Computed values

TiSbS4 in P2/m by r2SCAN+rVV10 => interband ε2 (0.5 eV) 0.03, interband ε2 (0.75 eV) 0.44, interband ε2 (1 eV) 3.1, interband ε2 (1.25 eV) 11, interband ε2 (1.5 eV) 10, interband ε2 (2 eV) 5.8
orthorhombic MnCo₃ in Immm, no. 71 by r2SCAN => interband ε2 (3 eV) 15, interband ε2 (5 eV) 6.7
tetragonal Ca₂Ag₂In in P4/mbm, no. 127 by r2SCAN => interband ε2 (0.5 eV) 79, interband ε2 (0.75 eV) 42, interband ε2 (1 eV) 23, interband ε2 (1.25 eV) 22, interband ε2 (1.5 eV) 14, interband ε2 (2 eV) 11
tetragonal Ca₂MgZnBi₄ in I-4m2, no. 119 by r2SCAN+rVV10 => interband ε2 (0.5 eV) 11, interband ε2 (0.75 eV) 7.9, interband ε2 (1 eV) 6.4, interband ε2 (1.25 eV) 4.4, interband ε2 (1.5 eV) 5.3, interband ε2 (2 eV) 9.6